[TASK] near-interface V_O, monoclinic ZrO2(001) on amorphous SiO2, 0.8 Å into the monoclinic ZrO2 from interface 2, at a site bonded to 2 Zr (remark: one site in one model; shallow levels aren't counted): lowest-energy charge state with the Fermi level at the valence-band maximum of monoclinic ZrO2 = 2 e, q_stable (EF at CBM of m-ZrO2) = -1 e